Simulation summary

the reaction CH2C(C)C(C)CHO* + O* → CH2C(C)C(C)CO* + OH* on Ru(0001) was studied in optB88-vdW//rev-vdW-DF2 (remark: the same calculation in rev-vdW-DF2 missed its lab check), where its E_a relative to separately adsorbed reactants equals 1.79 eV.